First-principles data

We ran ωB97X-D3(BJ) on the TS of the protolysis IrF<sub>6</sub>(g) + HCOOH(g) → Ir(HCOO)F<sub>5</sub>(g) + HF(g) (quartet path) and found that its Ir-F distance (breaking bond) is 2.52 Å, its Ir-F Mayer bond order (breaking bond) is 0.18, its H-O distance (breaking bond) is 1.80 Å, its H-O Mayer bond order (breaking bond) is 0.03, its Ir-O distance (forming bond) is 2.63 Å and its Ir-O Mayer bond order (forming bond) is 0.12.
When the (113) facet of CoSi<sub>2</sub> (fluorite structure, unreconstructed, terrace ending in a whole Si-Co-Si layer, vicinal to (111), second lowest-energy edge termination in PBEsol at midway chemical potentials, whose least coordinated atom is Si with 5 neighbours, stoichiometric) is calculated with RPBE on rescaled PBEsol geometries (remark: not checked against measurements), the work function is 4.77 eV.